| Compound | System | Theory | Remark | Permeation activation energy E_P (maximum along the most favorable pathway through the glass, measured from the free gas) [eV] | Migration barrier from the lowest-energy site to the highest saddle point on the most favorable path through the glass [eV] |
|---|---|---|---|---|---|
| low-density a-SiO2 | one Ar atom, diffusion bottleneck of a single cell, in an Si10O10 ring, centered 2.87 Å from the closest atom of the guest-free glass, closest contact d(Ar–O) = 2.97 Å | r2SCAN on r2SCAN+rVV10 geometries | not checked against measurements; the glass is a bond-switching model; the top is approximate, as no saddle converged | 0.11 | 0.18 |
| Si36O75H6 model of amorphous SiO2 with a 1:6 OH-to-Si ratio | one CO2 molecule, at the bottleneck of one simulation cell, centered 2.14 Å from the nearest atom of the unperturbed glass, shortest guest–host contact O···H 1.83 Å | rev-vdW-DF2 on r2SCAN+rVV10 geometries | not checked against measurements; the glass is a bond-switching model; a lower path may be missing | 0.42 | 0.93 |